* CaH2O2, sheet, -3% biaxial strain in its plane: HSE06@PBE calculated minimum direct band gap 5.360 eV
* SnSb2Te4 (No. 166): rev-vdW-DF2 (remark: doubtful: the gap is so narrow that the bands may be crossed or inverted) calculated Eg 0.06 eV